[PBE0-D3(BJ)] gas-phase reaction In(SiMe3)Cl2 → InCl2 + SiMe3: In-Si distance to the leaving ligand in the reactant = 2.579 Å, total Wiberg-Mayer bond order to the leaving ligand = 0.85, relaxed force constant of the bond that breaks = 115 N/m, Bader charge on the leaving ligand in the reactant = 0.21 e, electronic dissociation energy to unrelaxed fragments = 275 kJ/mol